compound	case	functional	remark	result
aqueous Si–N bond breaking in Si(OH)F2–NHSiH3 (model cluster for silicon nitride) by the HO2⁻ ion without breaking its O–O bond	3 additional explicit water molecules, 1 M etchant, associative mechanism	r²SCAN-D4/SMD//B3LYP-D4	this method missed its lab check; in ωB97M-V/SMD it lies below a neighboring minimum, so is no barrier from that side	TS2 free energy referenced to the free reactants (H-transfer step, T = 25 °C) -13.5 kJ mol⁻¹; free energy of the Si–N bond-breaking transition state TS4 relative to the isolated reactants at 25 °C -2.6 kJ mol⁻¹
cleavage of the Si–O bond by aqueous HF2⁻ in the Si(OH)2F-OSi(OH)3 cluster model of SiO2	4 additional explicit water molecules, 1 M etchant, associative mechanism	r²SCAN-D4/SMD//B3LYP-D4	this method missed its lab check; the vibrations don't confirm a saddle	ΔG_TS2 (Si-O breaking + H transfer, T = 25 °C, relative to the free reactants) 20.3 kJ mol⁻¹